At the r2SCAN + one-dimensional multiphonon theory with HSE06 coupling level, a vacancy on the Si sublattice next to a P substitutional on Si in 4H-carborundum (on the hexagonal site of Si and the quasi-cubic site of Si, net spin 2 μB at charge +1 and 3 μB at charge 0, in a metastable form at charge +1) (remark: the same atoms are lower as another defect; may be a broken-symmetry spin state; the spin is unsure; such values missed their lab check badly, and real capture can be far faster) shows a hole capture cross section by direct multiphonon emission at 300 K for the defect in charge state 0 of 7.9e-16 cm².
At the HSE06 + one-dimensional multiphonon theory level, a vanadium substitutional on Al in alpha-aluminium oxide in R-3c (net spin 0 μB at charge +2 and 1 μB at charge +1) (remark: such values missed their lab check badly, and real capture can be far faster) shows a hole capture cross section by direct multiphonon emission at 300 K for the defect in charge state +1 of 3.1e-19 cm², a hole capture cross section by direct multiphonon emission at 150 K for the defect in charge state +1 of 4.3e-20 cm², a hole capture cross section by direct multiphonon emission at 450 K for the defect in charge state +1 of 7.5e-19 cm², a direct multiphonon rate coefficient for hole capture at T = 300 K into the defect with initial charge q = +1 of 2.5e-12 cm³/s and an Ea(σp) near 300 K, q = +1 before capture of 0.06 eV.
At the HSE06 + one-dimensional multiphonon theory level, a vacancy of Al next to a vacancy of N in wurtzite AlN in P63mc (net spin 1 μB at charge +1 and 0 μB at charge 0, in a metastable form at charge 0) (remark: the carrier changes its orbital on the way; from an extrapolated curve; such values missed their lab check badly, and real capture can be far faster) shows a hole capture cross section by direct multiphonon emission at 300 K for the defect in charge state 0 of 3.1e-18 cm², a hole capture cross section by direct multiphonon emission at 150 K for the defect in charge state 0 of 2.9e-18 cm², a hole capture cross section by direct multiphonon emission at 450 K for the defect in charge state 0 of 4.9e-18 cm², a direct multiphonon rate coefficient for hole capture at T = 300 K into the defect with initial charge q = 0 of 2.9e-11 cm³/s and an Ea(σp) near 300 K, q = 0 before capture of 0.02 eV.
According to HISS + one-dimensional multiphonon theory with HSE06 coupling, a Pt substitutional on Zr in monoclinic zirconium oxide (net spin 1 μB at charge -3 and 0 μB at charge -4, in a metastable form at charge -3) (remark: it has rearranged away from the named sites; one charge is never the lowest (negative U); the repulsion is overstated; such values missed their lab check badly, and real capture can be far faster) has an electron capture cross section by direct multiphonon emission at 300 K for the defect in charge state -3 of 1.5e-20 cm².
According to DD-r2SCAN + one-dimensional multiphonon theory with HSE06 coupling, a vacancy on the N sublattice next to an Al substitutional on Si in beta-trisilicon tetranitride (on the N site with 3 Si neighbours at a mean 1.73 Å, net spin 0 μB at charge +2 and 1 μB at charge +1) (remark: one charge is never the lowest (negative U); such values missed their lab check badly, and real capture can be far faster) has a hole capture cross section by direct multiphonon emission at 300 K for the defect in charge state +1 of 5.9e-21 cm².
According to HSE06 + one-dimensional multiphonon theory, K in an interstitial position next to a C substitutional on O in quartz (silicon dioxide) in P3221 (net spin 2 μB at charge +1 and 1 μB at charge 0, in a metastable form at charge +1) (remark: a lower electronic state was found; one vibration describes it poorly; near or past the s-wave limit, so it only shows fast capture; such values missed their lab check badly, and real capture can be far faster) has a hole capture cross section by direct multiphonon emission at 300 K for the defect in charge state 0 of 2.6e-14 cm², a hole capture cross section by direct multiphonon emission at 150 K for the defect in charge state 0 of 3.4e-14 cm², a hole capture cross section by direct multiphonon emission at 450 K for the defect in charge state 0 of 2.3e-14 cm², a direct multiphonon rate coefficient for hole capture at T = 300 K into the defect with initial charge q = 0 of 1.5e-07 cm³/s and an Ea(σp) near 300 K, q = 0 before capture of -0.01 eV.
At the r2SCAN + one-dimensional multiphonon theory with HSE06 coupling level, a C substitutional on La in A-type lanthanum(III) oxide (net spin 2 μB at charge -3 and 1 μB at charge -4) (remark: the same atoms are lower as another defect; such values missed their lab check badly, and real capture can be far faster) shows an electron capture cross section by direct multiphonon emission at 300 K for the defect in charge state -3 of 3e-19 cm².
At the HISS + one-dimensional multiphonon theory with HSE06 coupling level, a vacancy of Ge next to a vacancy of Ge in zinc-blende SiGe in F-43m (an ordered alloy, net spin 1 μB at charge -1 and 0 μB at charge -2) (remark: the same atoms are lower as another defect; from an extrapolated curve; such values missed their lab check badly, and real capture can be far faster) shows an electron capture cross section by direct multiphonon emission at 300 K for the defect in charge state -1 of 7.5e-17 cm².